DFT results

amorphous In-Ga-Zn oxide (In:Ga:Zn = 3:1:2), O atom (bonded to 2 In and 2 Zn; 2.85 Å from the defect) at interstitial H (charge -1; as H on metal; nearest metals Ga at 1.6 Å, Zn at 2.1 Å, In at 3.1 Å, Zn at 3.2 Å and In at 3.3 Å) by HSE06 on r2SCAN geometries (remark: such values missed their lab check; a learned potential made the glass; usually not the lowest form at this charge; includes a lasting rearrangement of the glass) → NQCC C_Q for ¹⁷O -2.09 MHz
corundum-type gallia, Co_i by r2SCAN with HSE06 band edges (remark: a lower state may be missing; such peaks were too low in GaN) → luminescence band maximum for radiative capture of a hole by the defect with charge +1 2.41 eV
amorphous ternary oxide containing gallium and zinc in a mole ratio of 5 to 1, O atom (neighbours Ga at 1.87 Å (which has 3 O), Ga at 1.88 Å (4 O), Ga at 2.09 Å (5 O); 2.49 Å from the defect) at an O vacancy (charge +1; the missing O was bonded to 3 Ga and 1 Zn; nearest metals Ga at 1.7 Å, Ga at 2.1 Å, Ga at 2.1 Å, Zn at 2.7 Å and Ga at 3.5 Å) by HSE06 on r2SCAN geometries (remark: a learned potential made the glass; this form is never the stable one in HSE06) → Ns↑ − Ns↓ in the atom's PAW sphere 0.007 electrons, p-orbital spin population in the atom's PAW sphere 0.051 electrons
tetragonal P42/nmc Hf0.5Zr0.5O2 with Zn substituting 3.12% of the cation sites and charge-compensating vacancies on 1.56% of the O sites, lattice-matched to the polar phase's (111) plane under 0% biaxial strain, own minimum-energy orientation, cation disorder from a single Zr16Hf15ZnO63 SQS by r2SCAN+rVV10 → crystal volume per cation-sublattice site 33.37 Å3, average in-plane normal stress, (σ1 + σ2)/2, tension positive 0.4 GPa
splitting of SiClOH* into OH* and SiCl* on the tetragonal WSi2(112) surface with silicon as the outermost layer by harmonic transition-state theory on RPBE//rev-vdW-DF2 (remark: a lower minimum than the products' lies just after the saddle) → log10 of the reverse rate constant in s⁻¹ at 300 °C, per site at unit coverages 6.3
O-terminated TiN(111) with 1 ML O on the sites of the next N layer and H on 1/3 of the O atoms, (cyclopentadienyl)trimethoxohafnium adsorbed, 0.93 nm² surface unit cell by r2SCAN+rVV10 (remark: crowded by its periodic images) → shortest adsorbate–surface Hf–O distance (Hf of the adsorbate, O of the surface) 2.10 Å, shortest adsorbate–surface O–H distance (O of the adsorbate, H of the surface) 1.08 Å, max. Δd/d0 of the molecule's Hf-O bonds on adsorption 11 %, net Bader charge on the adsorbed molecule 0.14 e
H-passivated Si(100)-2×1 surface made up of H–Si–Si–H dimers, band of the antisymmetric deformation of CH3 bonded to Si (6 modes per cell) at the reacting site after the step Si-H* + SiMe3Cl → Si-SiMe3* + HCl, 1.2 nm² supercell by r2SCAN+rVV10 (remark: the product may have lower forms) → ω_harm (intensity-weighted mean) 1438 cm^-1, harmonic wavenumber after deuteration (H → D) 1038 cm^-1
NH3(a) → NH2(a) + H(a) on the Ru(0001) surface with a preadsorbed oxygen density of 11.8 atoms/nm², 1.02 nm² surface supercell by RPBE//rev-vdW-DF2 (remark: any barrier to entering the layer is left out) → ETS − E(gas-phase reactant) 0.96 eV
H interstitial in amorphous In-Ga-Zn-O (In:Ga:Zn = 3:2:1), q = -1, hydroxyl site: O coordinated by Ga (1.92 Å), In (2.26 Å), In (2.54 Å), next O 1.47 Å away from H by r²SCAN (remark: a learned potential made the glass; this method's wavenumbers just missed their lab check) → harmonic ν(O-H) 2524 cm^-1, O–H bond distance 1.028 Å, Bader charge on H 0.63 e
antiparallel bilayer of CdI2-type CaCl2 on InSe in AbbA AcB stacking, site order bottom to top, uppercase = anion, coherently strained layers by optB86b-vdW (remark: not checked against measurements) → out-of-plane potential difference (top minus bottom, in vacuum) 80.6 mV
indium gallium zinc oxide (No. 10), Li_Zn–F_O complex, Ga and Zn ordered in rows, charge +2, spin 1, on the O site with 3 In and 1 Zn at a mean 2.12 Å, about C1 symmetry, nucleus: O with 2 Ga at 1.86 to 2.11 Å and 2 Zn at 2.04 to 2.05 Å, 2.65 Å from the atom with the most spin by r2SCAN on HSE06 geometries → quadrupolar coupling constant χ of oxygen-17 -2.69 MHz, ∫(ρ↑ − ρ↓) dV over the atom's Voronoi cell 0.067 electrons
gas-phase reaction Hf(nBu)Cl3 → HfHCl3 + C4H8, C4H8: 1-butene by PBE0-D3(BJ) (remark: not checked against measurements) → reaction enthalpy at 298 K 142.4 kJ mol⁻¹, entropy of reaction at 298 K and 1 bar 161 J/(mol K)
wurtzite Ga0.75Sc0.25N with B on 2.08% of the cation sites, stress-free, one quasi-random Ga35Sc12BN48 cell, uniform polarization reversal through the layered hexagonal structure by HSE06 on r2SCAN+rVV10 geometries (remark: not checked against measurements) → ferroelectric switching barrier 268.0 meV per formula unit
gas-phase dissociative ionization e⁻ + SnCl(NMe2) → SnCl + NMe2⁺ + 2 e⁻ by r2SCAN-D4//ωB97X-D3(BJ) (remark: not checked against measurements; a ground state's spin is unsure; the ion is taken intact, though it has a lower isomer) → 0 K thermochemical threshold energy 11.24 eV
Mn at the Σ13 (320)[001] symmetric tilt grain boundary in fcc Cu, 1 solute atom per 0.69 nm² by GGA-PBEsol (remark: only its sign in r2SCAN was checked against measurements) → Δ(2γ_int) per solute atom in the Rice-Wang model, solute at its most stable site on either fracture surface (negative = embrittling) 0.31 eV
amorphous SiO2 with 4.1 OH/nm², reaction O-H* + Hf(NMe2)4 → O-Hf(NMe2)3* + HNMe2 (Hf(NMe2)4 = tetrakis(dimethylamido)hafnium) at a full inhibitor layer of butyltrihydroxysilane (bound by Si(nBu)(OH)3 + H* → SiC4H11O2* + H2O; 2.8 per nm²), less one molecule per cell,, 1.45 nm² surface unit cell by ωB97M-V//r2SCAN+rVV10 (remark: not checked against measurements; one patch of a glass that a learned potential made; the slab has a lower form) → reaction energy from the separated reactants to the adsorbed products -2.94 eV, reaction energy to the fully separated products, referenced to the separated reactants -2.05 eV
sphalerite-type Al0.75Sc0.25N with 8.33% Hf occupancy of the cation sites and 8.33% C occupancy of the anion sites, cell and ions relaxed to zero stress, single Al32Sc12Hf4C4N44 SQS cell by r²SCAN (remark: not checked against measurements) → ΔE relative to wurtzite 133.1 meV per formula unit
amorphous Al2O3 with 7.2 OH per nm², reaction Hacac → acac* + H* (by O-H scission; Hacac = acetylacetone (enol)), 1.11 nm² cell by ωB97M-V//r2SCAN+rVV10 (remark: r2SCAN+rVV10 missed its lab check on barriers; a lower path may exist; one patch of a glass that a learned potential made; the slab has a lower form) → activation energy Ea referenced to the adsorbed state 1.13 eV, apparent barrier (transition state vs. separated reactants) -0.37 eV
gas-phase reaction WCl5 + cyclo[NHSiH2NHSiH2] → W(cyclo[NSiH2NHSiH2])Cl4 + HCl, second reactant: a molecular model of a silazane ring of two Si; surface modeled: silicon nitride by transition-state theory with Eckart tunneling on r2SCAN-D4//ωB97X-D3(BJ) (remark: not checked against measurements; a structure keeps a stray imaginary mode; overstated, as the saddle lies below the reactants; strong spin-orbit coupling is left out) → log10(k∞/cm³ molecule⁻¹ s⁻¹) at 100 °C -13.0, log10(k∞/cm³ molecule⁻¹ s⁻¹) at 200 °C -13.4, log10(k∞/cm³ molecule⁻¹ s⁻¹) at 300 °C -13.7, log10(k∞/cm³ molecule⁻¹ s⁻¹) at 400 °C -13.8
amorphous MoO3 surface bearing 4.1 OH groups per square nanometer, a model of the native oxide on Mo metal, reaction [C2H3O2]* + Hf(NMe2)4 → NMe2* + [C2H3O2]Hf(NMe2)3* (Hf(NMe2)4 = tetrakis(dimethylamido)hafnium) at a full inhibitor layer of acetic acid (bound by AcOH + OH* → C2H3O2* + H2O; 4.1 per nm²), 1.46 nm² surface unit cell by r2SCAN+rVV10 (remark: not checked against measurements; a lower path may exist; from a constrained structure, not a true saddle; includes a rearrangement of the surface; one patch of a glass that a learned potential made; the reference layer relaxed to a lower form) → activation energy Ea referenced to the adsorbed state 0.38 eV
transition state of the gas-phase ligand metathesis of Ti(CH3)Cl3 with AlH3 yielding TiHCl3 and AlH2(CH3), singlet PES, step 2/2 by ωB97X-D3(BJ) → imaginary frequency magnitude 143 cm^-1, Ti–Al distance for the extra bond between the two reactants 2.68 Å, Ti-Al Mayer bond order (extra bond between the reactants) 0.39, Hirshfeld fragment charge (first reactant) -0.01 e
gaseous AsO(OH)2, name: dihydroxooxoarsenic by ωB97X-D3(BJ) → energy of zero-point vibrations 0.819 eV, lowest harmonic vibrational frequency 191 cm^-1, highest vibrational frequency in the harmonic approximation 3842 cm^-1
a shorted capacitor of wurtzite AlN (0001) between Re(0001) electrodes, 8 cation planes thick, hcp Re strained to fit the film, abrupt single-domain model, at the interface that the polarization points toward by r2SCAN+rVV10 (remark: not checked against measurements) → 2D density of Al(film)···Re(electrode) close contacts 24.0 per nm², closest Al(film)···Re(electrode) contact 2.73 Å, interatomic distance averaged over Al(film)···Re(electrode) contacts 2.91 Å
rhombohedral aluminum trifluoride, Mg_i by r2SCAN with HSE06 band edges (remark: a further charge may be stable; a lower state may be missing) → q_max (stable charge states) 2 e